Relaxed structures from a DFT study of these cases:
- B on Si's site with added H near the interface of Si4O5N2 on Si(001)
- B on Si's site near the interface of Si4O5N2 on Si(001)

They can include metastable forms and reference structures, such as a clean host or a free molecule. Learned potentials proposed many of the starting structures, and made any amorphous part.

A periodic cell (BH6N22O54Si153, charge -1), relaxed in r2SCAN:
236
Lattice="11.5491 0 0 0 11.5491 0 -0.5436 -0.5228 28.8671" pbc="T T T"
O 10.91 7.292 0.169
O 3.3 11.324 0.331
O 0.393 11.355 0.313
Si 10.298 11.422 0.522
Si 9.301 3.837 0.589
O 5.146 6.022 0.6
Si 4.943 11.252 0.64
Si 2.194 3.555 0.665
Si 4.57 7.535 0.662
Si 5.191 3.281 0.84
Si 9.469 7.448 1.019
Si 2.271 7.586 1.03
Si 1.844 11.352 1.137
O 5.563 8.076 1.834
Si 9.563 1.789 1.853
Si 5.467 5.236 2.05
Si 1.792 5.522 2.036
Si 9.551 9.581 1.98
Si 5.482 1.457 2.152
Si 9.378 5.515 2.244
Si 1.839 1.827 2.25
Si 5.533 9.662 2.3
Si 1.817 9.422 2.393
Si 7.571 1.72 3.304
Si 7.386 5.602 3.433
Si 11.404 5.556 3.446
Si 7.612 9.651 3.41
Si 11.366 1.856 3.453
Si 3.648 5.56 3.523
Si 11.34 9.453 3.534
Si 3.696 1.723 3.654
Si 3.688 9.56 3.754
Si 7.49 7.607 4.724
Si 7.481 3.66 4.772
Si 11.358 7.496 4.831
Si 11.377 11.435 4.823
Si 7.567 -0.078 4.855
Si 3.698 3.688 4.938
Si 11.39 3.711 4.895
Si 3.696 7.51 4.897
Si 3.641 11.442 5.07
Si 9.404 7.529 6.148
Si 9.475 -0.112 6.212
Si 9.413 3.703 6.182
Si 1.733 7.533 6.214
Si 5.638 7.555 6.213
Si 1.762 3.705 6.283
Si 5.623 3.697 6.264
Si 1.688 11.408 6.304
Si 5.637 11.402 6.27
Si 9.441 9.473 7.526
Si 1.732 1.78 7.627
Si 5.616 1.768 7.609
Si 9.453 1.792 7.586
Si 9.416 5.63 7.558
Si 1.787 5.654 7.64
Si 5.597 5.654 7.619
Si 1.758 9.445 7.603
Si 5.567 9.453 7.616
Si 3.679 1.758 8.945
Si 11.359 5.644 8.931
Si 7.528 9.474 8.914
Si 11.362 9.472 8.906
Si 7.531 1.759 8.955
Si 11.368 1.78 8.969
Si 7.524 5.641 8.955
Si 3.649 9.282 9.042
Si 3.689 5.849 9.077
Si 3.684 3.736 10.248
Si -0.169 -0.169 10.313
Si 7.516 -0.169 10.321
Si -0.168 3.703 10.297
Si 7.514 3.688 10.281
Si -0.123 7.587 10.29
B 3.661 7.595 10.257
Si 7.474 7.58 10.3
Si 3.659 11.332 10.267
Si 1.959 7.565 11.489
Si 5.369 7.634 11.451
Si 9.437 3.649 11.613
Si 1.784 3.667 11.637
Si 5.585 3.69 11.633
Si 9.461 7.606 11.608
Si 1.776 -0.176 11.684
Si 5.551 -0.171 11.66
Si 9.455 -0.16 11.675
Si 9.48 5.624 12.833
Si 5.517 5.732 12.8
Si 1.784 5.639 12.901
Si 1.749 1.755 13.047
Si 5.559 1.753 13.005
Si 9.442 1.76 13.046
Si 1.829 9.417 13.018
Si 5.584 9.465 13.042
Si 9.449 9.484 13.063
Si 7.497 5.794 14.006
Si -0.188 5.463 14.206
Si 3.695 5.67 14.29
Si -0.181 1.708 14.427
Si 7.475 1.729 14.37
Si 3.673 1.811 14.43
Si -0.131 9.405 14.356
Si 3.712 9.457 14.498
Si 7.531 9.605 14.468
Si 7.317 3.875 15.259
Si -0.124 7.367 15.515
Si 7.526 7.548 15.577
Si 3.61 3.809 15.736
Si -0.176 -0.25 15.783
Si 3.736 -0.11 15.801
Si -0.258 3.628 15.8
Si 3.733 7.475 15.854
Si 7.613 -0.028 16.028
Si 9.065 3.867 16.716
Si 5.62 4.447 16.787
Si 9.486 7.085 16.759
Si 5.775 6.799 16.935
Si 1.687 6.88 16.914
Si 1.749 0.167 17.011
H 1.73 1.666 17.04
Si 1.701 4.373 17.05
Si 5.58 -0.049 17.295
N 9.284 5.428 17.403
Si 9.682 -0.051 17.453
O 8.306 2.76 17.752
O 1.37 7.838 18.227
O 5.365 10.108 18.21
O 6.046 3.95 18.337
N 5.652 1.339 18.42
N 9.771 7.631 18.408
O 10.241 1.108 18.519
O 1.972 3.713 18.545
O 6.279 6.973 18.5
O 9.472 10.233 18.457
Si 6.907 2.594 18.584
Si 9.696 6.003 18.936
Si 1.843 -0.059 19.346
Si 9.385 8.933 19.413
O 11.124 5.438 19.46
Si 4.427 9.937 19.548
N 3.559 -0.106 19.614
O 3.414 8.664 19.566
Si 1.804 8.369 19.681
Si 4.54 1.319 19.78
N 1.043 1.482 19.944
Si 7.133 7.058 19.874
Si 10.865 1.316 20.021
Si 1.918 3.035 20.02
N 7.798 8.659 20.011
O 7.417 2.306 20.088
N 8.482 5.921 20.119
N 1.184 9.986 20.052
N 3.48 2.521 20.565
O 1.352 7.098 20.679
O 7.56 -0.31 20.807
Si 0.44 5.697 20.814
O 10.367 9.023 20.76
O 5.409 9.702 20.813
O 10.602 -0.008 20.905
O 10.149 2.496 20.887
H 6.143 6.831 20.93
O 1.32 4.29 20.972
Si 7.014 9.737 21.066
Si 7.052 1.181 21.219
Si -0.105 10.191 21.175
N 5.372 1.162 21.335
Si 9.011 5.645 21.725
N 10.746 5.87 22.031
H 2.907 0.515 22.085
Si 3.882 1.608 22.065
O 8.627 4.153 22.22
Si 9.256 2.669 22.255
O 7.998 1.65 22.445
O 8.094 6.687 22.563
O 7.314 9.265 22.603
O 0.533 10.372 22.67
Si 7.227 7.813 23.321
O 5.639 7.426 23.375
O 3.953 2.042 23.641
O 10.172 2.445 23.56
H 1.244 4.725 23.742
Si 10.953 6.163 23.721
O 10.793 7.749 24.076
Si 1.005 10.892 24.161
H 7.069 4.386 24.343
N 0.854 5.462 24.314
O 3.227 8.091 24.342
O 2.513 -0.064 24.369
O 9.642 5.536 24.465
O 0.053 0.557 24.629
Si 4.707 7.513 24.697
Si 3.583 1.042 24.914
Si 10.484 1.673 24.943
N 7.832 7.752 24.925
N 0.876 9.486 25.126
N 7.106 4.955 25.177
Si 8.382 6.089 25.326
O 4.913 0.27 25.425
O 4.6 6.029 25.383
Si 10.903 8.757 25.35
O 9.788 9.919 25.449
Si 2.194 8.503 25.547
O 9.206 0.925 25.604
N 5.375 8.623 25.83
O 10.997 2.789 25.981
Si 1.343 5.548 25.971
Si 7.057 8.835 26.043
N 7.27 10.557 26.035
O 3.032 1.957 26.13
Si 5.731 5.145 26.179
O 1.806 7.077 26.217
Si 8.898 11.023 26.259
O 2.475 4.47 26.398
Si 5.926 -0.079 26.665
O 10.882 7.913 26.725
O 2.956 9.383 26.656
N 5.096 3.674 26.805
Si 3.401 3.288 27.023
N 0 5.254 27.015
N 8.868 6.159 26.951
Si 4.448 9.103 27.183
O 6.483 1.301 27.308
Si -0.399 3.614 27.359
O 6.294 6.036 27.426
Si 10.457 6.512 27.434
O 7.454 8.383 27.559
Si 6.076 2.753 27.946
N 5.093 10.54 27.89
O 9.223 11.028 27.851
Si 7.626 6.797 27.962
O 0.724 2.83 28.203
O 4.364 7.882 28.22
O 9.887 3.588 28.332
O 7.434 3.44 28.492
H 1.21 7.305 28.54
N 3.188 2.983 28.735

A periodic cell (BH6N22O54Si153, net moment 1 μB), relaxed in r2SCAN:
236
Lattice="11.5491 0 0 0 11.5491 0 -0.5436 -0.5228 28.8671" pbc="T T T"
O 10.91 7.292 0.171
O 3.3 11.326 0.346
O 0.391 11.355 0.327
Si 10.295 11.425 0.521
Si 9.299 3.84 0.587
O 5.145 6.021 0.607
Si 4.945 11.253 0.637
Si 2.193 3.553 0.661
Si 4.574 7.535 0.662
Si 5.19 3.279 0.836
Si 9.468 7.447 1.014
Si 2.273 7.586 1.028
Si 1.843 11.352 1.142
O 5.564 8.075 1.84
Si 9.56 1.791 1.857
Si 1.794 5.522 2.041
Si 9.546 9.579 1.983
Si 5.467 5.232 2.052
Si 5.484 1.458 2.157
Si 9.379 5.517 2.246
Si 1.836 1.829 2.259
Si 5.532 9.66 2.305
Si 1.815 9.416 2.399
Si 7.571 1.72 3.308
Si 7.387 5.601 3.435
Si 11.404 5.555 3.447
Si 7.61 9.652 3.416
Si 11.363 1.857 3.456
Si 3.648 5.555 3.525
Si 11.336 9.456 3.535
Si 3.696 1.721 3.654
Si 3.684 9.557 3.759
Si 7.489 7.606 4.727
Si 7.481 3.661 4.777
Si 11.36 7.496 4.835
Si 11.376 11.434 4.831
Si 7.567 -0.078 4.861
Si 3.697 3.686 4.943
Si 11.389 3.713 4.901
Si 3.697 7.505 4.903
Si 3.641 11.438 5.076
Si 9.403 7.53 6.148
Si 9.472 -0.111 6.218
Si 9.413 3.703 6.185
Si 1.733 7.534 6.217
Si 5.638 7.554 6.216
Si 1.761 3.704 6.285
Si 5.623 3.696 6.266
Si 1.686 11.409 6.309
Si 5.637 11.402 6.275
Si 9.441 9.471 7.528
Si 1.732 1.781 7.632
Si 5.614 1.769 7.613
Si 9.453 1.794 7.589
Si 9.417 5.631 7.558
Si 1.787 5.653 7.642
Si 5.593 5.653 7.621
Si 1.76 9.445 7.608
Si 5.566 9.453 7.619
Si 3.678 1.758 8.948
Si 11.358 5.645 8.93
Si 7.527 9.475 8.915
Si 11.36 9.474 8.907
Si 7.531 1.758 8.956
Si 11.366 1.78 8.97
Si 7.524 5.641 8.953
Si 3.651 9.283 9.045
Si 3.688 5.85 9.078
Si 3.682 3.738 10.247
Si -0.167 -0.168 10.311
Si 7.516 -0.168 10.319
Si -0.167 3.705 10.295
Si 7.513 3.689 10.277
Si -0.121 7.586 10.287
B 3.661 7.594 10.255
Si 7.473 7.579 10.297
Si 3.659 11.333 10.269
Si 5.369 7.636 11.449
Si 1.958 7.567 11.487
Si 9.437 3.649 11.609
Si 1.782 3.669 11.637
Si 5.586 3.691 11.629
Si 9.46 7.608 11.604
Si 1.774 -0.176 11.684
Si 5.553 -0.171 11.659
Si 9.455 -0.16 11.671
Si 9.481 5.624 12.827
Si 5.515 5.732 12.794
Si 1.784 5.641 12.895
Si 1.75 1.756 13.044
Si 5.559 1.756 13.002
Si 9.444 1.759 13.04
Si 1.83 9.417 13.016
Si 5.584 9.465 13.038
Si 9.449 9.485 13.057
Si 7.497 5.795 14.003
Si -0.188 5.463 14.204
Si 3.694 5.672 14.289
Si -0.181 1.708 14.425
Si 7.478 1.729 14.367
Si 3.673 1.811 14.429
Si -0.132 9.405 14.355
Si 3.713 9.459 14.497
Si 7.531 9.606 14.466
Si 7.317 3.874 15.253
Si -0.122 7.367 15.512
Si 7.527 7.549 15.571
Si 3.611 3.81 15.731
Si -0.174 -0.25 15.78
Si 3.736 -0.109 15.799
Si -0.255 3.628 15.795
Si 3.734 7.477 15.851
Si 7.614 -0.028 16.024
Si 9.064 3.866 16.716
Si 5.622 4.449 16.785
Si 9.487 7.083 16.761
Si 5.777 6.802 16.935
Si 1.687 6.883 16.915
Si 1.749 0.167 17.012
H 1.726 1.665 17.028
Si 1.704 4.374 17.052
Si 5.579 -0.047 17.296
N 9.284 5.427 17.399
Si 9.685 -0.051 17.456
O 8.305 2.757 17.743
O 1.368 7.842 18.222
O 5.365 10.107 18.203
O 6.05 3.95 18.329
N 5.651 1.34 18.415
N 9.769 7.63 18.404
O 9.472 10.229 18.449
O 10.242 1.109 18.516
O 1.974 3.708 18.54
O 6.283 6.973 18.495
Si 6.908 2.592 18.583
Si 9.695 6.002 18.937
Si 1.844 -0.06 19.351
Si 9.385 8.932 19.412
O 11.125 5.439 19.456
Si 4.428 9.936 19.545
N 3.561 -0.107 19.607
O 3.414 8.663 19.556
Si 1.805 8.37 19.68
Si 4.541 1.319 19.78
N 1.044 1.482 19.94
Si 7.133 7.058 19.876
Si 10.866 1.316 20.021
Si 1.919 3.035 20.019
N 7.798 8.659 20.008
O 7.419 2.305 20.084
N 8.481 5.921 20.118
N 1.186 9.986 20.052
N 3.482 2.521 20.563
O 1.353 7.097 20.672
O 7.561 -0.31 20.802
Si 0.44 5.698 20.812
O 10.369 9.021 20.755
O 5.41 9.701 20.808
O 10.602 -0.01 20.9
O 10.15 2.496 20.885
H 6.139 6.831 20.926
O 1.32 4.29 20.966
Si 7.015 9.737 21.065
Si 7.055 1.18 21.218
Si -0.105 10.19 21.175
N 5.374 1.162 21.331
Si 9.011 5.644 21.725
N 10.747 5.871 22.029
H 2.908 0.516 22.083
Si 3.885 1.609 22.066
O 8.629 4.153 22.219
Si 9.258 2.668 22.254
O 8 1.65 22.443
O 8.093 6.688 22.561
O 7.315 9.265 22.601
O 0.532 10.372 22.67
Si 7.227 7.814 23.321
O 5.638 7.427 23.376
O 3.956 2.04 23.641
O 10.175 2.443 23.559
H 1.255 4.734 23.74
Si 10.954 6.164 23.72
O 10.79 7.749 24.077
Si 1.005 10.89 24.161
H 7.069 4.382 24.346
N 0.854 5.463 24.316
O 3.226 8.092 24.345
O 2.514 -0.066 24.368
O 9.643 5.535 24.464
O 0.053 0.555 24.632
Si 4.706 7.514 24.697
Si 3.583 1.04 24.913
Si 10.485 1.672 24.942
N 7.832 7.751 24.926
N 0.876 9.485 25.128
N 7.106 4.953 25.18
Si 8.382 6.088 25.324
O 4.912 0.27 25.43
O 4.599 6.03 25.385
Si 10.903 8.757 25.35
Si 2.193 8.503 25.55
O 9.787 9.918 25.453
O 9.207 0.926 25.607
N 5.375 8.623 25.832
O 10.997 2.789 25.982
Si 1.343 5.549 25.972
Si 7.058 8.834 26.043
N 7.271 10.557 26.039
O 3.031 1.955 26.13
Si 5.731 5.147 26.178
O 1.807 7.077 26.224
Si 8.899 11.024 26.258
O 2.473 4.471 26.403
Si 5.928 -0.079 26.665
O 10.883 7.914 26.727
O 2.953 9.382 26.663
N 5.095 3.674 26.807
Si 3.4 3.286 27.018
N 0 5.255 27.018
N 8.867 6.158 26.951
Si 4.448 9.103 27.182
O 6.486 1.3 27.313
Si -0.401 3.614 27.356
O 6.291 6.034 27.431
Si 10.456 6.512 27.433
O 7.453 8.383 27.561
Si 6.076 2.754 27.941
N 5.093 10.541 27.894
O 9.224 11.03 27.854
Si 7.624 6.797 27.957
O 0.718 2.829 28.209
O 4.368 7.887 28.228
O 9.885 3.587 28.334
O 7.429 3.442 28.5
H 1.208 7.306 28.541
N 3.186 2.979 28.736

A periodic cell (BH6N22O54Si153, charge +1), relaxed in r2SCAN:
236
Lattice="11.5491 0 0 0 11.5491 0 -0.5436 -0.5228 28.8671" pbc="T T T"
O 10.909 7.292 0.172
O 0.388 11.355 0.34
O 3.3 11.328 0.36
Si 10.292 11.427 0.519
Si 9.296 3.842 0.584
O 5.146 6.02 0.614
Si 4.946 11.256 0.634
Si 2.192 3.551 0.657
Si 4.577 7.535 0.663
Si 5.188 3.277 0.83
Si 9.465 7.446 1.009
Si 2.274 7.584 1.026
Si 1.841 11.351 1.147
O 5.564 8.076 1.845
Si 9.557 1.793 1.862
Si 1.794 5.522 2.047
Si 9.541 9.577 1.986
Si 5.467 5.23 2.054
Si 5.486 1.46 2.162
Si 9.378 5.519 2.249
Si 1.832 1.832 2.268
Si 5.53 9.66 2.312
Si 1.813 9.409 2.404
Si 7.571 1.72 3.312
Si 7.388 5.599 3.437
Si 11.403 5.552 3.447
Si 7.609 9.653 3.421
Si 11.359 1.858 3.458
Si 3.647 5.55 3.527
Si 11.331 9.458 3.535
Si 3.696 1.72 3.655
Si 3.679 9.554 3.763
Si 7.489 7.606 4.731
Si 7.48 3.662 4.782
Si 11.361 7.496 4.838
Si 11.375 11.432 4.838
Si 7.567 -0.078 4.868
Si 3.695 3.683 4.949
Si 11.386 3.714 4.907
Si 3.698 7.501 4.909
Si 3.642 11.434 5.082
Si 9.403 7.531 6.148
Si 9.47 -0.11 6.223
Si 9.412 3.703 6.188
Si 1.733 7.534 6.219
Si 5.638 7.554 6.219
Si 1.76 3.703 6.287
Si 5.622 3.695 6.269
Si 1.685 11.409 6.313
Si 5.638 11.403 6.279
Si 9.443 9.47 7.53
Si 1.732 1.782 7.636
Si 5.613 1.77 7.618
Si 9.453 1.795 7.592
Si 9.418 5.633 7.559
Si 1.787 5.651 7.644
Si 5.589 5.652 7.624
Si 1.764 9.444 7.612
Si 5.567 9.454 7.622
Si 11.357 5.647 8.929
Si 7.527 9.476 8.915
Si 11.359 9.475 8.906
Si 3.677 1.758 8.952
Si 7.531 1.758 8.956
Si 11.365 1.779 8.971
Si 7.523 5.643 8.95
Si 3.654 9.284 9.048
Si 3.687 5.851 9.079
Si 3.679 3.74 10.246
Si -0.164 -0.168 10.309
Si 7.518 -0.167 10.317
Si -0.166 3.706 10.292
Si 7.514 3.692 10.274
Si -0.118 7.586 10.285
B 3.661 7.593 10.252
Si 7.473 7.578 10.294
Si 3.661 11.334 10.271
Si 5.37 7.637 11.448
Si 1.959 7.569 11.486
Si 9.437 3.649 11.606
Si 1.779 3.67 11.636
Si 5.586 3.692 11.626
Si 9.46 7.61 11.601
Si 1.773 -0.176 11.684
Si 5.557 -0.17 11.659
Si 9.457 -0.16 11.667
Si 9.483 5.624 12.82
Si 5.512 5.732 12.79
Si 1.784 5.644 12.89
Si 1.751 1.756 13.04
Si 5.56 1.76 12.998
Si 9.446 1.758 13.033
Si 1.833 9.417 13.014
Si 5.587 9.466 13.035
Si 9.451 9.486 13.052
Si 7.497 5.795 14
Si -0.187 5.464 14.203
Si 3.692 5.675 14.288
Si -0.18 1.708 14.424
Si 7.481 1.728 14.365
Si 3.673 1.811 14.428
Si -0.132 9.406 14.355
Si 3.715 9.46 14.496
Si 7.534 9.608 14.464
Si 7.316 3.874 15.246
Si -0.119 7.367 15.509
Si 7.528 7.55 15.565
Si 3.612 3.81 15.726
Si -0.17 -0.249 15.776
Si 3.736 -0.108 15.797
Si -0.251 3.63 15.789
Si 3.736 7.48 15.849
Si 7.615 -0.027 16.021
Si 9.064 3.865 16.717
Si 5.625 4.45 16.783
Si 9.488 7.081 16.762
Si 5.781 6.804 16.935
Si 1.688 6.885 16.918
Si 1.75 0.166 17.014
H 1.724 1.665 17.019
Si 1.707 4.374 17.054
Si 5.579 -0.047 17.299
N 9.286 5.425 17.395
Si 9.689 -0.05 17.459
O 8.304 2.755 17.736
O 1.367 7.846 18.218
O 5.365 10.106 18.197
O 6.054 3.95 18.323
N 5.651 1.341 18.411
N 9.767 7.629 18.399
O 9.474 10.226 18.441
O 10.244 1.111 18.513
O 1.977 3.703 18.535
O 6.291 6.973 18.489
Si 6.909 2.591 18.583
Si 9.695 6.002 18.938
Si 1.846 -0.06 19.356
Si 9.385 8.932 19.412
O 11.126 5.439 19.45
O 3.415 8.662 19.548
Si 4.429 9.934 19.542
N 3.563 -0.107 19.601
Si 1.807 8.37 19.68
Si 4.542 1.319 19.781
N 1.045 1.481 19.937
Si 7.134 7.059 19.877
Si 10.867 1.316 20.023
Si 1.921 3.034 20.02
N 7.798 8.66 20.006
O 7.423 2.303 20.08
N 8.481 5.92 20.116
N 1.188 9.986 20.051
N 3.483 2.52 20.561
O 1.354 7.096 20.667
O 7.563 -0.311 20.797
Si 0.44 5.698 20.81
O 10.372 9.019 20.75
O 5.412 9.7 20.804
O 10.601 -0.013 20.895
O 10.152 2.497 20.884
H 6.134 6.832 20.922
O 1.32 4.29 20.96
Si 7.016 9.738 21.065
Si 7.057 1.179 21.218
Si -0.104 10.189 21.176
N 5.376 1.162 21.329
Si 9.01 5.644 21.726
N 10.747 5.871 22.027
H 2.912 0.515 22.081
Si 3.888 1.608 22.067
O 8.628 4.152 22.216
Si 9.259 2.669 22.255
O 8.003 1.649 22.441
O 8.09 6.688 22.558
O 7.315 9.265 22.6
O 0.531 10.37 22.67
Si 7.226 7.814 23.32
O 5.637 7.428 23.377
O 3.958 2.038 23.642
O 10.176 2.446 23.559
H 1.255 4.733 23.742
Si 10.954 6.163 23.719
O 10.79 7.748 24.079
Si 1.004 10.889 24.16
H 7.063 4.384 24.346
N 0.853 5.463 24.317
O 3.224 8.094 24.348
O 2.513 -0.068 24.367
O 9.642 5.534 24.462
O 0.052 0.554 24.631
Si 4.704 7.515 24.696
Si 3.582 1.037 24.911
Si 10.485 1.671 24.94
N 7.831 7.75 24.926
N 0.874 9.486 25.13
N 7.105 4.951 25.182
Si 8.381 6.086 25.322
O 4.91 0.268 25.433
O 4.596 6.031 25.387
Si 10.902 8.757 25.351
O 9.786 9.917 25.456
O 9.207 0.928 25.608
Si 2.191 8.503 25.552
N 5.375 8.623 25.834
O 10.998 2.787 25.984
Si 1.342 5.55 25.971
Si 7.058 8.834 26.042
N 7.271 10.557 26.042
O 3.03 1.953 26.131
Si 5.729 5.148 26.177
O 1.806 7.077 26.228
Si 8.899 11.025 26.256
O 2.47 4.471 26.409
Si 5.928 -0.079 26.663
O 10.881 7.915 26.73
O 2.95 9.38 26.67
N 5.093 3.675 26.808
Si 3.398 3.285 27.013
N -0.001 5.255 27.021
N 8.865 6.155 26.951
Si 4.447 9.103 27.181
O 6.487 1.299 27.317
Si -0.404 3.615 27.354
O 6.286 6.032 27.435
Si 10.454 6.513 27.431
O 7.453 8.383 27.563
Si 6.075 2.753 27.936
N 5.091 10.542 27.897
O 9.224 11.034 27.855
Si 7.622 6.796 27.953
O 0.711 2.829 28.214
O 4.37 7.893 28.236
O 9.883 3.586 28.337
O 7.422 3.444 28.508
H 1.205 7.307 28.541
N 3.184 2.976 28.738

A periodic cell (BH6N22O54Si153, charge -1), relaxed in HSE06:
236
Lattice="11.5491 0 0 0 11.5491 0 -0.5436 -0.5228 28.8671" pbc="T T T"
O 10.913 7.282 0.165
O 0.388 11.358 0.339
O 3.295 11.32 0.35
Si 10.296 11.422 0.545
Si 9.303 3.826 0.593
O 5.146 6.03 0.621
Si 4.936 11.249 0.648
Si 2.195 3.563 0.674
Si 4.571 7.539 0.686
Si 5.177 3.29 0.845
Si 9.476 7.445 1.014
Si 2.273 7.584 1.056
Si 1.842 11.353 1.153
Si 9.567 1.788 1.872
O 5.564 8.08 1.855
Si 9.556 9.575 1.992
Si 5.463 5.239 2.064
Si 1.8 5.52 2.058
Si 5.477 1.461 2.154
Si 9.382 5.512 2.242
Si 1.844 1.831 2.26
Si 5.531 9.665 2.314
Si 1.816 9.424 2.409
Si 7.569 1.72 3.309
Si 7.391 5.599 3.438
Si 7.614 9.65 3.417
Si 11.372 1.858 3.464
Si 3.65 5.562 3.54
Si 11.404 5.554 3.455
Si 11.339 9.452 3.548
Si 3.699 1.725 3.663
Si 3.688 9.563 3.767
Si 7.493 7.606 4.727
Si 7.482 3.658 4.778
Si 11.359 7.494 4.84
Si 11.379 11.436 4.831
Si 7.568 -0.078 4.86
Si 3.701 3.688 4.948
Si 11.392 3.712 4.905
Si 3.698 7.513 4.908
Si 3.643 11.445 5.08
Si 9.476 -0.11 6.216
Si 9.414 3.702 6.187
Si 1.734 7.533 6.221
Si 9.404 7.529 6.153
Si 5.642 7.556 6.218
Si 1.764 3.707 6.29
Si 5.627 3.697 6.271
Si 1.689 11.409 6.309
Si 5.64 11.402 6.275
Si 9.442 9.474 7.527
Si 1.733 1.781 7.631
Si 5.618 1.767 7.612
Si 9.454 1.792 7.59
Si 9.417 5.63 7.561
Si 1.79 5.656 7.645
Si 5.598 5.656 7.622
Si 1.76 9.446 7.606
Si 5.569 9.454 7.619
Si 3.68 1.758 8.945
Si 11.36 5.646 8.932
Si 7.53 9.475 8.915
Si 11.363 9.474 8.906
Si 7.533 1.759 8.957
Si 11.369 1.781 8.971
Si 7.526 5.643 8.957
Si 3.651 9.281 9.042
Si 3.691 5.853 9.079
Si 3.686 3.738 10.244
Si -0.167 -0.168 10.312
Si 7.517 -0.169 10.321
Si -0.166 3.706 10.296
Si 7.515 3.689 10.278
Si -0.121 7.59 10.289
B 3.662 7.598 10.255
Si 7.475 7.583 10.3
Si 3.66 11.332 10.265
Si 5.368 7.638 11.446
Si 1.962 7.568 11.483
Si 1.786 3.67 11.632
Si 5.587 3.689 11.627
Si 9.439 3.651 11.608
Si 9.463 7.61 11.605
Si 1.777 -0.175 11.682
Si 5.552 -0.171 11.657
Si 9.457 -0.158 11.673
Si 9.484 5.627 12.825
Si 5.518 5.732 12.787
Si 1.787 5.643 12.893
Si 1.75 1.759 13.041
Si 5.561 1.754 12.999
Si 9.444 1.763 13.04
Si 1.83 9.418 13.014
Si 5.585 9.465 13.038
Si 9.449 9.486 13.06
Si 7.497 5.797 13.989
Si -0.184 5.468 14.197
Si 3.7 5.671 14.277
Si -0.179 1.715 14.418
Si 7.477 1.731 14.361
Si 3.675 1.813 14.421
Si -0.13 9.408 14.352
Si 3.713 9.456 14.492
Si 7.53 9.608 14.463
Si 7.319 3.88 15.244
Si -0.121 7.368 15.51
Si 7.529 7.544 15.561
Si 3.612 3.813 15.721
Si -0.176 -0.241 15.772
Si 3.733 -0.107 15.789
Si -0.258 3.637 15.787
Si 3.741 7.47 15.839
Si 7.61 -0.023 16.02
Si 9.063 3.873 16.705
Si 9.485 7.079 16.748
Si 5.622 4.45 16.769
Si 5.783 6.798 16.924
Si 1.698 6.877 16.898
Si 1.748 0.186 16.995
H 1.73 1.686 17.005
Si 1.704 4.375 17.034
Si 5.572 -0.039 17.287
Si 9.68 -0.045 17.442
N 9.288 5.429 17.401
O 8.297 2.759 17.728
O 1.397 7.829 18.215
O 5.358 10.122 18.202
O 6.041 3.947 18.314
N 5.642 1.347 18.405
N 9.756 7.636 18.392
O 9.47 10.233 18.434
O 10.236 1.105 18.517
O 1.969 3.718 18.53
O 6.292 6.978 18.486
Si 6.902 2.595 18.564
Si 9.692 6.014 18.931
Si 1.843 -0.048 19.331
Si 9.385 8.942 19.397
O 11.118 5.458 19.462
Si 4.427 9.952 19.541
N 3.556 -0.095 19.602
O 3.421 8.676 19.564
Si 1.815 8.373 19.667
Si 4.536 1.33 19.767
N 1.042 1.491 19.926
Si 7.139 7.072 19.864
Si 10.867 1.314 20.014
Si 1.915 3.045 20.005
N 7.801 8.674 20.004
N 1.192 9.991 20.031
O 7.414 2.302 20.065
N 8.485 5.939 20.119
N 3.474 2.526 20.554
O 1.357 7.109 20.668
O 10.378 9.03 20.733
O 7.557 -0.303 20.821
Si 0.441 5.713 20.807
O 5.411 9.717 20.801
O 10.62 -0.011 20.896
O 10.152 2.48 20.896
H 6.144 6.85 20.917
O 1.318 4.303 20.954
Si 7.012 9.743 21.063
Si 7.046 1.192 21.206
Si -0.092 10.189 21.158
N 5.367 1.177 21.315
Si 9.015 5.657 21.722
N 10.75 5.89 22.029
H 2.908 0.516 22.072
Si 3.879 1.612 22.052
O 8.649 4.16 22.206
Si 9.254 2.669 22.255
O 7.979 1.674 22.432
O 8.084 6.686 22.561
O 7.302 9.258 22.595
O 0.546 10.361 22.655
Si 7.216 7.811 23.317
O 5.63 7.427 23.379
O 3.958 2.034 23.628
O 10.147 2.432 23.573
H 1.256 4.753 23.726
Si 10.949 6.172 23.721
O 10.786 7.752 24.089
Si 1.004 10.884 24.148
N 0.843 5.462 24.315
O 2.503 -0.052 24.36
H 7.079 4.369 24.361
O 3.228 8.081 24.352
O 9.633 5.545 24.452
O 0.036 0.538 24.608
Si 4.709 7.51 24.707
Si 3.584 1.042 24.905
Si 10.479 1.656 24.947
N 7.817 7.753 24.922
N 0.88 9.481 25.12
N 7.11 4.955 25.181
Si 8.378 6.097 25.319
O 4.903 0.258 25.425
O 4.612 6.029 25.392
Si 10.908 8.755 25.363
O 9.786 9.905 25.486
O 9.212 0.908 25.625
Si 2.192 8.492 25.551
N 5.369 8.621 25.841
O 11.009 2.762 25.989
Si 1.337 5.539 25.968
Si 7.05 8.833 26.047
N 7.266 10.555 26.05
O 3.048 1.964 26.12
Si 5.74 5.146 26.187
O 1.803 7.066 26.217
Si 8.895 11.014 26.286
O 2.471 4.465 26.392
Si 5.912 -0.086 26.668
O 10.903 7.904 26.731
O 2.949 9.364 26.666
N 5.099 3.679 26.814
N 8.874 6.171 26.94
Si 3.403 3.291 27.021
N -0.008 5.241 27.008
Si 4.441 9.096 27.196
O 6.455 1.298 27.311
Si -0.406 3.601 27.359
O 6.307 6.029 27.434
Si 10.462 6.506 27.432
O 7.452 8.379 27.558
N 5.081 10.537 27.897
O 9.214 11.024 27.877
Si 6.064 2.749 27.955
Si 7.637 6.799 27.956
O 0.709 2.84 28.229
O 4.361 7.889 28.245
O 9.867 3.571 28.314
O 7.423 3.411 28.52
H 1.217 7.284 28.562
N 3.181 2.991 28.733
